Computed values

monoclinic Os1 P1 S1 in P2_1/c, #14 | r2SCAN+rVV10 | energy given off on taking up O2: 5.13 eV per molecule | mass that the first step takes up as O2: 15.8 %
orthorhombic As4 Os3 Te2 in Pnnm, #58 | r2SCAN+rVV10 (remark: the crystal is unstable) | energy given off on taking up O2: 4.26 eV per molecule
triclinic Na1 Te4 in P-1, #2 | r2SCAN+rVV10 (remark: the crystal is unstable) | energy given off on taking up O2: 4.53 eV per molecule
tetragonal Cu1 Ga1 Se4 Zn2 in I-4, #82 | r²SCAN (remark: the crystal is unstable) | energy given off on taking up O2: 4.77 eV per molecule
IrSiP in Pmn21 | r²SCAN (remark: the crystal is unstable) | energy given off on taking up O2: 10.31 eV per molecule
trigonal Ag1 In1 P2 Se6 in P-31c, #163 | r2SCAN+rVV10 | energy given off on taking up O2: 5.87 eV per molecule | mass that the first step takes up as O2: 12.7 %
monoclinic As4 Ru3 Te2 in P2_1/c, #14 | r2SCAN+rVV10 | energy given off on taking up O2: 3.54 eV per molecule | mass that the first step takes up as O2: 9.3 %
orthorhombic Nb1 S3 Tl1 in Pnma, #62 | r2SCAN+rVV10 | energy given off on taking up O2: 5.37 eV per molecule | mass that the first step takes up as O2: 4.2 %
monoclinic As2 K1 Te1 in C2/m, #12 | r2SCAN+rVV10 (remark: the crystal is unstable) | energy given off on taking up O2: 5.33 eV per molecule
triclinic As3 K2 Sb1 Te2 in P-1, #2 | r2SCAN+rVV10 (remark: the crystal is unstable) | energy given off on taking up O2: 5.13 eV per molecule
orthorhombic Bi1 S4 Sn1 Tl1 in Pmma, #51 | r²SCAN (remark: the crystal is unstable) | energy given off on taking up O2: 4.30 eV per molecule
orthorhombic S3 Sn1 Tl2 in Pnma, #62 | r²SCAN | energy given off on taking up O2: 4.05 eV per molecule | mass that the first step takes up as O2: 15.4 %
Dy2Al3Si2 in C2/m | r²SCAN | energy given off on taking up O2: 11.03 eV per molecule | mass that the first step takes up as O2: 5.2 %
tetragonal Cs1 Se2 Tl1 in I4/mcm, #140 | r2SCAN+rVV10 (remark: the crystal is unstable) | energy given off on taking up O2: 3.12 eV per molecule
orthorhombic Cs1 S3 Ta1 in Cmc2_1, #36 | r2SCAN+rVV10 | energy given off on taking up O2: 5.64 eV per molecule | mass that the first step takes up as O2: 4.2 %
spinel cadmium indium sulfide | r2SCAN+rVV10 | energy given off on taking up O2: 3.97 eV per molecule | mass that the first step takes up as O2: 54.4 %
KCuIn2Se4 in Cc | r²SCAN (remark: the crystal is unstable) | energy given off on taking up O2: 5.88 eV per molecule
tetragonal germanium disulfide (GeS2) in P4_2/nmc, #137 | r2SCAN+rVV10 (remark: the crystal is unstable) | energy given off on taking up O2: 4.59 eV per molecule
monoclinic arsenic telluride (As2Te3) in P2_1/c, #14 | r2SCAN+rVV10 (remark: the crystal is unstable) | energy given off on taking up O2: 4.38 eV per molecule
MoRuP in Pnma | r²SCAN | energy given off on taking up O2: 5.96 eV per molecule | mass that the first step takes up as O2: 4.7 %
RbInSe2 in I4/mcm | r2SCAN+rVV10 | energy given off on taking up O2: 3.68 eV per molecule | mass that the first step takes up as O2: 6.7 %
CsTlTe3 in P21/c | r2SCAN+rVV10 (remark: the crystal is unstable) | energy given off on taking up O2: 5.72 eV per molecule
monoclinic Ge1 K2 S2 Te1 in C2/m, #12 | r2SCAN+rVV10 (remark: the crystal is unstable) | energy given off on taking up O2: 6.08 eV per molecule
rhombohedral Bi1 Cs1 S2 in R-3m, #166 | r2SCAN+rVV10 | energy given off on taking up O2: 4.90 eV per molecule | mass that the first step takes up as O2: 3.9 %